| compound | system | functional | remark | result |
|---|---|---|---|---|
| gaseous ScI | name: scandium monoiodide | r2SCAN-D4//ωB97X-D3(BJ) | not checked against measurements; a ground state's spin is unsure; an electronic state is unsure | adiabatic ionization energy 6.45 eV |
| gaseous CHClBr | name: bromochloromethyl radical | r2SCAN-D4//ωB97X-D3(BJ) | - | adiabatic ionization energy 8.22 eV |
| gaseous ScHCl | name: chlorohydridoscandium | ωB97M-V//ωB97X-D3(BJ) | not checked against measurements | adiabatic ionization energy 6.95 eV |
| gaseous TaF4(PH3) | name: tetrafluoro(phosphine)tantalum | ωB97M-V//ωB97X-D3(BJ) | not checked against measurements | adiabatic ionization energy 6.66 eV |
| gaseous C4H5F2 (SMILES FC1(F)[CH]CC1) | - | ωB97M-V//ωB97X-D3(BJ) | not checked against measurements | adiabatic ionization energy (the cation is rearranged) 7.05 eV |
| gaseous CH3CHNHC(N(CH3)2)NCH(CH3)2 | - | ωB97M-V//ωB97X-D3(BJ) | not checked against measurements | adiabatic ionization energy 5.45 eV |
| gaseous VO(NH2) | name: amidooxovanadium | ωB97M-V//ωB97X-D3(BJ) | not checked against measurements | adiabatic ionization energy 7.52 eV; vertical electron affinity 1.07 eV; adiabatic electron affinity 1.18 eV; anion vertical detachment energy 1.24 eV |
| gaseous MoF5(NHtBu) | name: (tert-butylamido)pentafluoromolybdenum | B2GP-PLYP-D3(BJ)//ωB97X-D3(BJ) | not checked against measurements; the ion is at best metastable | adiabatic ionization energy 9.62 eV |
| gaseous NCO | name: the neutral radical of the isocyanato ligand | PBE0-D3(BJ)//ωB97X-D3(BJ) | - | adiabatic ionization energy 11.72 eV |
| gaseous ZnEtI | name: ethyliodozinc | ωB97M-V//ωB97X-D3(BJ) | not checked against measurements | adiabatic ionization energy 9.12 eV; adiabatic electron affinity 0.43 eV |
| gaseous OsCp | name: (cyclopentadienyl)osmium | CCSD(T)//ωB97X-D3(BJ) | not checked against measurements; a structure keeps a stray imaginary mode | adiabatic ionization energy 6.22 eV; vertical electron affinity 0.67 eV |
| gaseous c-C3F6 | name: hexafluorocyclopropane | B2GP-PLYP-D3(BJ)//ωB97X-D3(BJ) | not checked against measurements | adiabatic ionization energy (the cation is rearranged) 10.05 eV; anion vertical detachment energy 1.88 eV |